Calculated properties

| compound | symmetry | case | functional | remark | result |
|---|---|---|---|---|---|
| a-InZnO (In:Zn = 2:1) | - | In atom (with a share of the trapped electrons; neighbours O at 2.10, 2.10 and 2.34 Å; H at 2.39 Å; nearest metal In at 2.78 Å; 1.41 Å from the defect) at an O vacancy holding one H (charge -1; as H on metal; the missing O was bonded to 2 In and 1 Zn; nearest metals In at 1.4 Å, In at 2.0 Å, Zn at 3.1 Å, Zn at 3.2 Å and In at 3.7 Å) | r²SCAN | a learned potential made the glass; metals trap two of the electrons, and in HSE06 such forms are almost never as stable as charge +1; includes a lasting rearrangement of the glass | change in atomic-sphere s occupancy Δn_s (same atom, with the defect minus without) 0.14 |
| α-cristobalite SiO2(101) surface with 4.9 single silanol groups per nm² | - | band of the symmetric N-C stretch of CH3 bonded to N (2 modes per cell) at the reacting site after the step O-H* + Mo(NMe2)4 → O-Mo(NMe2)3* + HNMe2, 1.6 nm² surface cell | r2SCAN+rVV10 | not checked against measurements; the product may have lower forms | per-cell infrared absorption intensity for light polarized normal to the surface 29 km/mol |
| metathesis reaction MoO2(CH3)Cl + Al(CH3)3 → MoO2(CH3)2 + Al(CH3)2Cl in the gas phase | - | - | ωB97M-V//ωB97X-D3(BJ) | not checked against measurements | enthalpy change of the reaction at 298 K -34.3 kJ/mol; molar Gibbs energy change on reaction at 100 °C and a pressure of 1 bar -35.5 kJ/mol; molar Gibbs energy change on reaction at 200 °C and a pressure of 1 bar -35.8 kJ/mol; molar Gibbs energy change on reaction at 300 °C and a pressure of 1 bar -36.1 kJ/mol; molar Gibbs energy change on reaction at 400 °C and a pressure of 1 bar -36.4 kJ/mol |
| reaction Ru(acac)2* → Ru(acac)* + acac* on Al-terminated RuAl(100) precovered with 7.4 Al per nm² | - | 1.61 nm² cell, acac: acetylacetonate | r2SCAN+rVV10//rev-vdW-DF2 | the same calculation in rev-vdW-DF2 missed its lab check on clean surfaces' barriers; the surface itself rearranges | E_a,rev (from separately adsorbed products) 1.44 eV |
| HfZrO4 | Pc | Co on Hf's site, polar orthorhombic phase, Hf and Zr in alternate (001) planes, charge -2, spin 3/2, about C1 symmetry, nucleus: O with 1 Zr at 2.05 Å, 1 Hf at 2.07 Å and 1 Co at 2.08 Å, 2.08 Å from the atom with the most spin | r2SCAN on HSE06 geometries | in a test radical the isotropic part was over 25% off the all-electron value | ¹⁷O isotropic hyperfine coupling constant -13.2 MHz; anisotropic part b of the ¹⁷O hyperfine interaction (A∥ = a_iso + 2b) -2.46 MHz |
| clean Si(001)-2×1 | - | neutral Sb atom on Si's site, 2.36 nm² cell | HSE06-D3(BJ)//r2SCAN+rVV10 | r2SCAN+rVV10 missed its lab check; its electronic state is in doubt; may include the trapping of the dopant's carrier; the reference's carrier lies at the surface, so it depends on that one's depth | segregation energy from the ninth to the second atomic layer, negative if favourable -0.48 eV |
| isolated Ni adatom on Cu(100) under 1.5% biaxial compressive strain | - | - | GGA-PBEsol | the same calculation in r2SCAN+rVV10 missed its lab check on metal adatoms | atomic adsorption energy with respect to the isolated atom (negative means binding) -4.077 eV |
| Cu impurity at the coincidence-matched Mo(110)/bilayer-graphene heterointerface | - | solute on the most open Mo site, 1.12 nm² per solute atom, 16:22 surface-cell match, 6.2° rotation, graphene strain -0.1% and -2.6% | r2SCAN+rVV10 | not checked against measurements; an idealized interface, with no sites tried inside the graphene | solute segregation energy, referenced to a substitutional site in bulk Mo (negative values favour segregation) -0.98 eV |
| CaF2 | Fm-3m | interstitial Cu (Cu_{i}) diffusion, path: the lowest for long-range travel, charge +2 | GGA-PBEsol | a rival form or path lies close; the supercell may bias an open shell's anisotropy; not checked against measurements | lowest eigenvalue of the saddle-point elastic dipole tensor relative to the orientation-averaged ground state (positive for lattice expansion) 1.5 eV; middle principal value of the elastic dipole difference between the transition state and the orientational average of the ground state, positive for expansion 6.3 eV; max. principal value of the migration dipole tensor, transition state minus orientational average of the ground state (> 0 for expansion) 10.9 eV |
| freestanding Hf0.5Zr0.5O2 membrane with (001) faces and 6 cation layers, derived from the polar oIII polymorph (Pca2_1) | - | polarization along c, alternating Hf and Zr planes, 1×2 surface cell, 2 × (OH⁻ on +P, H⁺ on −P), 2 Ga on Hf sites and 1 O vacancy per 53 Å² cell, dopants mid-film | one-shot HSE06 on r2SCAN+rVV10 orbitals and geometries | not checked against measurements; the doped film is only metastable; includes a lasting rearrangement of the host; includes a rearrangement of a face | solution energy per gallium atom from β-Ga2O3, releasing monoclinic HfO2 0.602 eV per Ga |
| diffusion of the interstitial F along the coincidence interface of Al3Sc(111) with Ta-terminated WC-type TaN(0001) | - | matched at 1:4 surface cells, rotated by 0°, TaN strained by -1.6% and -1.6% | RPBE | the same calculation in r2SCAN missed its lab check; an idealized interface | segregation energy referenced to the identical defect in bulk Al3Sc (negative values favor segregation) -0.24 eV |
| monoclinic ZrO2 | P21/c | Cl-Ge pair (Cl_{O}–Ge_{Zr}), charge -1, on the O site with 3 Zr at 2.05 to 2.16 Å, atom: Zr with 6 O at 2.07 to 2.22 Å and 1 Cl at 2.40 Å, 2.4 Å from the defect | r2SCAN ΔSCF | such values missed their lab check, which had only other elements; less sure, as charge may have moved towards the hole | Zr 3d core-level shift relative to the perfect crystal -0.46 eV; final-state contribution to the Zr 3d core-level shift relative to the perfect crystal -0.32 eV |